{"formula": "TlSrYCl6", "sg": "P-31c, #163", "xc": "r²SCAN shifted to the HSE06 gap+SOC", "refractive index at 589 nm (across c)": 1.78, "refractive index at 589 nm (along c)": 1.76}
{"formula": "Li2TeO3", "sg": "P-1, #2", "xc": "r²SCAN+rVV10 shifted to the HSE06 gap", "refractive index at 589 nm (at 32° from c)": 1.77, "refractive index at 589 nm (at 16° from b)": 1.91, "refractive index at 589 nm (at 43° from a)": 1.94}
{"formula": "ZnH2Se2O8", "sg": "P2_1/c, #14", "xc": "r²SCAN shifted to the HSE06 gap", "refractive index at 589 nm (at 4° from c)": 1.71, "refractive index at 589 nm (along b)": 1.72, "refractive index at 589 nm (nearly perpendicular to the bc plane)": 1.75}
{"formula": "Sr2SnSe5", "sg": "P21212", "xc": "r²SCAN+rVV10 shifted to the HSE06 gap", "refractive index at 589 nm (along a)": 3.39, "refractive index at 589 nm (along b)": 3.48, "refractive index at 589 nm (along c)": 3.32}
{"formula": "C14H9ClN2O2", "sg": "P2_1, #4", "xc": "r²SCAN+rVV10 shifted to the HSE06 gap", "refractive index at 589 nm (at 16° from c)": 1.87, "refractive index at 589 nm (along b)": 1.95, "refractive index at 589 nm (at 23° from a)": 1.99}
{"formula": "C10H8N2S2", "sg": "P21/c", "xc": "r²SCAN+rVV10 shifted to the HSE06 gap", "refractive index at 589 nm (at 47° from c)": 1.61, "refractive index at 589 nm (along b)": 2.10, "refractive index at 589 nm (at 24° from a)": 2.37}
{"formula": "Sr3P4", "sg": "Fdd2, #43", "xc": "r²SCAN+rVV10 shifted to the HSE06 gap", "refractive index at 589 nm (along a)": 3.95, "refractive index at 589 nm (along b)": 3.27, "refractive index at 589 nm (along c)": 3.27}
{"formula": "Cu2SnS2", "sg": "Pm, #6", "xc": "r²SCAN shifted to the HSE06 gap", "refractive index at 589 nm (at 42° from a)": 3.71, "refractive index at 589 nm (along b)": 3.75, "refractive index at 589 nm (at 23° from c)": 3.89}
{"formula": "C9H8N2S", "sg": "P43", "xc": "r²SCAN+rVV10 shifted to the HSE06 gap", "refractive index at 589 nm (across c)": 1.97, "refractive index at 589 nm (along c)": 2.02}
{"formula": "Cs2Ag2MgBr6", "sg": "R-3m, #166", "xc": "r²SCAN+rVV10 shifted to the HSE06 gap", "refractive index at 589 nm (across c)": 1.93, "refractive index at 589 nm (along c)": 1.83}
{"formula": "LiGaV4O8", "sg": "I-4, #82", "xc": "r²SCAN+U shifted to the HSE06 gap", "refractive index at 589 nm (across c)": 2.23, "refractive index at 589 nm (along c)": 2.40}
{"formula": "KPH2Cl8", "sg": "P-1, #2", "xc": "r²SCAN+rVV10 shifted to the HSE06 gap", "refractive index at 589 nm (at 23° from a)": 1.77, "refractive index at 589 nm (at 10° from b)": 1.77, "refractive index at 589 nm (at 40° from c)": 1.84}
{"formula": "Bi2O(SO4)2", "sg": "P-1", "xc": "r²SCAN shifted to the HSE06 gap+SOC", "refractive index at 589 nm (at 38° from c)": 1.90, "refractive index at 589 nm (at 26° from a)": 1.91, "refractive index at 589 nm (at 48° from b)": 1.93}
{"formula": "Bi2OS2", "sg": "P4/nmm", "xc": "r²SCAN shifted to the HSE06 gap+SOC", "refractive index at 589 nm (across c)": 4.66, "refractive index at 589 nm (along c)": 3.46}
{"formula": "Li3LuSb2", "sg": "P-3m1", "xc": "r²SCAN shifted to the HSE06 gap", "refractive index at 589 nm (across c)": 5.91, "refractive index at 589 nm (along c)": 3.66}
{"formula": "Ag3OF2", "sg": "C2/m, #12", "xc": "r²SCAN shifted to the HSE06 gap", "refractive index at 589 nm (at 49° from c)": 3.07, "refractive index at 589 nm (along b)": 2.63, "refractive index at 589 nm (at 27° from a)": 2.21}